Calculated properties

amorphous Al55Ti30Y15 oxide was studied in r2SCAN+rVV10 (remark: a learned potential made the glass; this method failed its lab check; its conductivities tend to be low), where its κ_AF at 600 K equals 1.45 W/(m·K).
Within r2SCAN+rVV10, glassy Ge0.34Te0.4Se0.26 (remark: a learned potential made the glass; this method failed its lab check; its conductivities tend to be low) is found to have a κ_AF at 600 K of 0.136 W/(m·K).
Within r2SCAN+rVV10, glassy Ge0.31Se0.69 (remark: a learned potential made the glass; this method failed its lab check; its conductivities tend to be low) is found to have a κ_AF at 600 K of 0.156 W/(m·K).
amorphous Si66Zr19La15 oxynitride with 59% N was studied in r2SCAN+rVV10 (remark: a learned potential made the glass; this method failed its lab check; its conductivities tend to be low), where its κ_AF at 100 K equals 0.362 W/(m·K), its κ_AF at 150 K equals 0.523 W/(m·K), its κ_AF at 200 K equals 0.644 W/(m·K), its κ_AF at 250 K equals 0.734 W/(m·K), its κ_AF at 400 K equals 0.894 W/(m·K) and its κ_AF at 500 K equals 0.950 W/(m·K).
Within r2SCAN+rVV10, glassy Al0.46La0.36Hf0.18O1.59 (remark: a learned potential made the glass; this method failed its lab check; its conductivities tend to be low) is found to have a κ_AF at 600 K of 0.915 W/(m·K).
Within r2SCAN+rVV10, glassy Ge0.34Te0.16Se0.5 (remark: a learned potential made the glass; this method failed its lab check; its conductivities tend to be low) is found to have a κ_AF at 600 K of 0.149 W/(m·K).
glassy Si–C (62 at.% Si and 38 at.% C, 2.555 g/cc) was studied in r2SCAN+rVV10 (remark: a learned potential made the glass; this method failed its lab check; its conductivities tend to be low), where its κ_AF at 100 K equals 0.436 W/(m·K), its κ_AF at 150 K equals 0.656 W/(m·K), its κ_AF at 200 K equals 0.801 W/(m·K), its κ_AF at 250 K equals 0.895 W/(m·K), its κ_AF at 400 K equals 1.03 W/(m·K) and its κ_AF at 500 K equals 1.07 W/(m·K).
glassy Ge0.21Te0.5Se0.29 was studied in r2SCAN+rVV10 (remark: a learned potential made the glass; this method failed its lab check; its conductivities tend to be low), where its κ_AF at 600 K equals 0.127 W/(m·K).
glassy Al0.5Ge0.5O1.75 was studied in r2SCAN+rVV10 (remark: a learned potential made the glass; this method failed its lab check; its conductivities tend to be low), where its κ_AF at 600 K equals 1.06 W/(m·K).
Within r2SCAN+rVV10, glassy silicon magnesium oxynitride (Mg/(Si+Mg) = 0.2, N/(N+O) = 0.8) (remark: a learned potential made the glass; this method failed its lab check; its conductivities tend to be low) is found to have a κ_AF at 100 K of 0.496 W/(m·K), a κ_AF at 150 K of 0.797 W/(m·K), a κ_AF at 200 K of 1.03 W/(m·K), a κ_AF at 250 K of 1.20 W/(m·K), a κ_AF at 400 K of 1.49 W/(m·K) and a κ_AF at 500 K of 1.60 W/(m·K).
glassy Hf0.55Lu0.34Al0.11O1.775 was studied in r2SCAN+rVV10 (remark: a learned potential made the glass; this method failed its lab check; its conductivities tend to be low), where its κ_AF at 100 K equals 0.378 W/(m·K), its κ_AF at 150 K equals 0.514 W/(m·K), its κ_AF at 200 K equals 0.618 W/(m·K), its κ_AF at 250 K equals 0.695 W/(m·K), its κ_AF at 400 K equals 0.819 W/(m·K) and its κ_AF at 500 K equals 0.857 W/(m·K).
glassy Al0.63Mg0.21Zr0.16O1.475 was studied in r2SCAN+rVV10 (remark: a learned potential made the glass; this method failed its lab check; its conductivities tend to be low), where its κ_AF at 600 K equals 1.62 W/(m·K).
glassy Zn0.65In0.3Ga0.05O1.18 was studied in r2SCAN+rVV10 (remark: a learned potential made the glass; this method failed its lab check; its conductivities tend to be low), where its κ_AF at 600 K equals 0.863 W/(m·K).
an amorphous solid of 6.6% La2O3, 3.5% Nb2O5, 19.4% B2O3, 8.1% SiO2, 62.4% MgO by moles was studied in r2SCAN+rVV10 (remark: a learned potential made the glass; this method failed its lab check; its conductivities tend to be low), where its κ_AF at 600 K equals 1.02 W/(m·K).
glassy In0.11Sn0.07Se0.82 was studied in r2SCAN+rVV10 (remark: a learned potential made the glass; this method failed its lab check; its conductivities tend to be low), where its κ_AF at 100 K equals 0.131 W/(m·K), its κ_AF at 150 K equals 0.137 W/(m·K), its κ_AF at 200 K equals 0.140 W/(m·K), its κ_AF at 250 K equals 0.141 W/(m·K), its κ_AF at 400 K equals 0.142 W/(m·K) and its κ_AF at 500 K equals 0.143 W/(m·K).
Within r2SCAN+rVV10, glassy Hf0.91Te0.09O2 (remark: a learned potential made the glass; this method failed its lab check; its conductivities tend to be low) is found to have a κ_AF at 600 K of 0.940 W/(m·K).